Within r2SCAN+U, Ga-1212 Sr2EuCu2GaO7 is found to have a d_NN(Ga–O) of 1.83 angstrom, a d_NN(Cu–O) of 1.93 angstrom, a d_NN(Eu–O) of 2.42 angstrom and a d_NN(Sr–O) of 2.46 angstrom. Within DFT-r2SCAN, Sc3Mg2Cu in P4/mmm is found to have a d_NN(Sc–Cu) of 2.78 angstrom and a d_NN(Sc–Mg) of 3.20 angstrom. Within DFT-r2SCAN, CaLaON in P4/mmm is found to have a d_NN(Ca–N) of 2.52 angstrom and a d_NN(La–O) of 2.52 angstrom. Within DFT-r2SCAN, Pr3Os4Ge13 in Pm-3n is found to have a d_NN(Os–Ge) of 2.51 angstrom, a nearest-neighbour spacing d(Ge–Ge) of 2.64 angstrom and a d_NN(Pr–Os) of 3.24 angstrom. C7H2N4O4 in P21/c was studied in r2SCAN+rVV10, where its d_NN(C–H) equals 1.08 angstrom, its d_NN(C–N) equals 1.16 angstrom, its d_NN(O–N) equals 1.21 angstrom and its nearest-neighbour spacing d(C–C) equals 1.37 angstrom. HfZrZn4 in F-43m was studied in DFT-r2SCAN, where its nearest-neighbour spacing d(Zn–Zn) equals 2.59 angstrom, its d_NN(Hf–Zn) equals 3.03 angstrom and its d_NN(Zr–Zn) equals 3.03 angstrom. Within DFT-r2SCAN, Sc4ZrIn3 in I4/mmm is found to have a d_NN(Sc–In) of 3.11 angstrom and a d_NN(Sc–Zr) of 3.17 angstrom. Within DFT-r2SCAN, Y2Mg3Ni2 in C2/m is found to have a nearest-neighbour spacing d(Ni–Ni) of 2.46 angstrom, a d_NN(Mg–Ni) of 2.65 angstrom and a d_NN(Y–Ni) of 2.85 angstrom. VAuGa in P21/m was studied in DFT-r2SCAN, where its d_NN(V–Ga) equals 2.53 angstrom and its d_NN(Au–Ga) equals 2.63 angstrom. Cs3LaAc2S6 in C2/m was studied in r2SCAN+rVV10, where its d_NN(La–S) equals 2.93 angstrom, its d_NN(Ac–S) equals 3.00 angstrom and its d_NN(Cs–S) equals 3.53 angstrom. Within DFT-r2SCAN, TbCo4B4 in P42/nmc is found to have a nearest-neighbour spacing d(B–B) of 1.75 angstrom, a d_NN(Co–B) of 2.04 angstrom and a d_NN(Tb–Co) of 2.82 angstrom. CuF2 (copper difluoride) in Cmmm was studied in DFT-r2SCAN, where its d_NN(Cu–F) equals 1.85 angstrom. Within r2SCAN+U, Ba3CuFe2O9 in P-3m1 is found to have a d_NN(Fe–O) of 1.92 angstrom, a d_NN(Cu–O) of 2.02 angstrom and a d_NN(Ba–O) of 2.78 angstrom. K3ErOs2O9 in P-3m1 was studied in DFT-r2SCAN, where its d_NN(Os–O) equals 1.87 angstrom, its d_NN(Er–O) equals 2.19 angstrom and its d_NN(K–O) equals 2.78 angstrom. Co13Ni2 in P-1 was studied in DFT-r2SCAN, where its nearest-neighbour spacing d(Co–Co) equals 2.39 angstrom and its d_NN(Co–Ni) equals 2.43 angstrom. Within DFT-r2SCAN, Ni2IrPt5 in Pbam is found to have a d_NN(Ni–Pt) of 2.67 angstrom, a d_NN(Ir–Pt) of 2.68 angstrom and a nearest-neighbour spacing d(Pt–Pt) of 2.71 angstrom.